Calculated properties

Mn1 O3 Zr1 (space group R3c) (biaxial ε_∥ = +1.5%, (0001) plane) was studied in PET-OMat-S (machine-learned potential), where its strain energy equals 4.834 meV per atom and its mean biaxial stress (tension positive) equals 4.173 GPa. Co4FePtNi12 (space group P-1) (+1% uniaxial strain along [100]) was studied in DFT-r2SCAN, where its DOS near E_F (about ±0.4 eV) equals 0.935 states/eV per atom, its spin polarization near E_F equals -69.95 %, its highest spin moment of any atom equals 3.096 Bohr magnetons, its strain energy equals 0.959 meV per atom and its uniaxial stress (tension positive) equals 2.692 GPa. Within HLE17, Al7 Bi1 P2 Sb4 (space group R3m) is found to have a calculated bandgap energy of 0.28 eV. Within MACE-MPA-0 (machine-learned potential), C5 Ca4 Fe1 Ni2 (space group C2/m) (biaxial ε_∥ = +3%, (001) plane) (remark: not the ground state) is found to have a mean atomic volume of 16.1 Å^3/atom.